Calculated properties

In3La5S (P-1, #2) by r²SCAN => states at the Fermi level per eV per atom of its element (La 5d) 0.93, states at the Fermi level per eV per atom of its element (La 4f) 0.096, states at the Fermi level per eV per atom of its element (In 5s) 0.027, states at the Fermi level per eV per atom of its element (In 5p) 0.60, states at the Fermi level per eV per atom of its element (S 3p) 0.052
Ga2Sc4O (I4/mmm, #139) by r²SCAN => energy of formation -1.34 eV/atom
NpCaK2Se4 (P2/m, #10), Np-237 Moessbauer spectrometry by r²SCAN+rVV10 => isomer shift against NpAl2 (Np) 0.00 mm/s
TaAgCa2O6 (P21/m, #11) by r²SCAN => energy above hull 63 meV/atom, cohesive energy 5.70 eV/atom, density 5.99 g/cm³, formation energy with spin-orbit coupling -2.496 eV/atom
Zn4AgRhLa2 (Amm2, #38) by r²SCAN => electrons per atom (filled shells, Ag 4d) 9.7, band centre from the Fermi level (filled shells, Ag 4d) -5.64 eV, electrons per atom (filled shells, Zn 3d) 10, band centre from the Fermi level (filled shells, Zn 3d) -7.29 eV
RhCa2Rb3O6 (C2/m, #12) by r²SCAN => effective density of valence states at 300 K 6.8e+20 per cm³, distance to the next valence band of its spin 0.82 eV, distance to the valence top of the other spin 0.36 eV
IrSc6Sb2 (P-62m, #189) by r²SCAN => energy of formation -0.88 eV/atom
NiSc2 (Pnma, #62) by r²SCAN => absorption of a small sphere in water (400 to 700 nm) 15 μm²/μm³, absorption of a small sphere in water (700 to 1350 nm) 6.2 μm²/μm³
Zn2Ir3Sr (P6/mmm, #191) by r²SCAN => reflectance (450 nm) 64 %, reflectance (550 nm) 71 %, reflectance (633 nm) 69 %, reflectance (650 nm) 68 %
Ag6Pd6Sr (Immm, #71) by r²SCAN => colour CIELAB (L*) 78, colour CIELAB (a*) 2, colour CIELAB (b*) 5, colour CIELAB (C*) 5
Al2CaSi2O8 (P-3c1, #165) by r²SCAN => bulk modulus 105 GPa; vs observed: Al2CaSi2O8 (anorthite, P-1): bulk modulus 84.2 GPa (single crystal, 298 K, adiabatic)
CuIrNiBa (R3m, #160) by r²SCAN => nearest neighbours (Ni–Ir) 2.45 Å, nearest neighbours (Ir–Cu) 2.47 Å, nearest neighbours (Ba–Ni) 2.95 Å
Ga2CaGeO6 (C2/c, #15) by r²SCAN => mean Bader charge (Ca) 1.65 e, mean Bader charge (Ga) 1.99 e, mean Bader charge (Ge) 2.45 e, mean Bader charge (O) -1.35 e
LaCa3Se4 (I4/mmm, #139) by r²SCAN+rVV10 => unscreened plasma energy of free electrons 3.25 eV, least unscreened plasma energy over polarisations 3.00 eV, lowest plasmon 1.34 eV, interband onset 1.54 eV, width of clear window above plasmon 0.20 eV, sunlight absorbed by an opaque piece 71 %
AlFeSc (Imma, #74) by r²SCAN => nearest neighbours (Fe–Fe) 2.57 Å, nearest neighbours (Fe–Al) 2.58 Å, nearest neighbours (Sc–Fe) 2.95 Å
Cu5Ge2S7 (Cc, #9) by r²SCAN => states at the Fermi level per eV per atom of its element (Cu 3d) 0.55, states at the Fermi level per eV per atom of its element (Ge 4s) 0.005, states at the Fermi level per eV per atom of its element (Ge 4p) 0.046, states at the Fermi level per eV per atom of its element (S 3p) 0.39
NpLi5S6 (C2/m, #12) by r²SCAN => net moment 0.00 μB/atom
MnLi5H8 (Cmmm, #65) by r²SCAN => theoretical least direct gap 0.85 eV
LuLaS3 (Cmcm, #63) by r²SCAN shifted to the HSE06 gap => refractive index at long wavelengths 2.54, electronic permittivity 6.43, refractive index at 589 nm 2.71, birefringence at long wavelengths 0.065, birefringence at 589 nm 0.086, onset of direct absorption at 1 per μm 2.67 eV
Al4Cu2Ni (I4/mmm, #139) by r²SCAN => field gradient Vzz (Ni) -1.62 ×10²¹ V/m², field gradient's asymmetry (Ni) 0.00, quadrupole coupling size (Ni) 6.36 MHz, highest NQR line (Ni) 3.18 MHz, field gradient Vzz (Cu) -2.18 ×10²¹ V/m², field gradient's asymmetry (Cu) 0.72
MoCd2LiF8 (Cmmm, #65) by r²SCAN+U => volume 13.8 Å³/atom
LiRb2AsO4 (Cmc21, #36) by r²SCAN => bulk over shear modulus 2.86, longitudinal sound speed 3.81 km/s, transverse sound speed 1.86 km/s, mean sound speed 2.09 km/s, Debye temperature 243 K, minimum lattice thermal conductivity 0.64 W/(m K)
Sc6AuS4 (Cmcm, #63) by r²SCAN => mean Bader charge (Au) -2.52 e, mean Bader charge (Sc) 1.52 e, mean Bader charge (S) -1.65 e
V4O5F7 (P1, #1) by HSE06 => theoretical least direct gap 2.97 eV
UPdPbO6 (P-31c, #163) by r²SCAN => electron mass (in the ab plane) 2.2 m_e, electron mass (along c) 5.5 m_e
AgLaSrS3 (Cmcm, #63) by r²SCAN+rVV10 => gap slope with pressure -17.4 meV/GPa, theoretical gap slope with log volume 0.90 eV, theoretical least direct gap slope with log volume 0.12 eV, hydrostatic bulk modulus 51.4 GPa
Ge11Si18P3 (P1, #1) by r²SCAN => mean Bader charge (Ge) -0.16 e, mean Bader charge (Si) 0.29 e, mean Bader charge (P) -1.18 e
NpAmP2O8 (P-1, #2) by r²SCAN => site moments (Np) 3.40 μB, site moments (Am) 5.67 μB
C22H30N4O6 (P-1, #2) by r²SCAN+rVV10 => distance to the next valence band 0.86 eV
MnCuRb2S4 (Fddd, #70) by r²SCAN+rVV10 => net moment 0.25 μB/atom
AgSbCl6 (C2/m, #12) by r²SCAN+rVV10 => electron mass within layers 1.6 m_e, electron density of states mass 3.5 m_e, effective density of conduction states at 300 K 1.7e+20 per cm³, distance to the next conduction band 2.97 eV, hole mass 1.6 m_e, hole mass within layers 1.2 m_e
Fe2Y3Si4 (C2/m, #12) by r²SCAN => elastic constant (C46) 0.7 GPa